compound	case	theory	remark	infrared intensity per cell for polarization perpendicular to the surface [km/mol]
α-cristobalite SiO2(101) surface with 4.9 single silanol groups per nm²	band of the O-H stretch of weakly hydrogen-bonded OH bonded to In and Si (one mode per cell) at the reacting site after the step O-SiMe3* + InMe3 → O-InMe2* + SiMe4 (earlier: SiMe3(NMe2) binds at O-H and loses NMe2 as HNMe2), A_cell = 1.6 nm²	DFT (PBEsol)	not checked against measurements; another conformer than in r2SCAN+rVV10; the product may have lower forms	1.9
clean Si(001)-2×1	band of the symmetric Sn-H stretch of SnH3 bonded to Ge (one mode per cell) at the reacting site after the step SnH4(g) → SnH3* + H* (at neighbouring atoms of two dimers in one row (bare Ge and bare Ge)), 2.4 nm² cell	r2SCAN+rVV10	not checked against measurements; the product may have lower forms	18
β-Si3N4(0001) with 6.0 NH2 and 6.0 NH per nm²	band of the symmetric N-H stretch of NH2 bonded to Hf (one mode per cell) at the reacting site before the step N-Hf(NH2)(NMe2)2* + NH3 → N-Hf(NH2)2(NMe2)* + HNMe2 (earlier: Hf(NMe2)4 binds at N-H and loses NMe2 as HNMe2, then NH3 replaces the grafted group's NMe2 with NH2, releasing HNMe2), 1.5 nm² cell	rev-vdW-DF2	not checked against measurements	1.4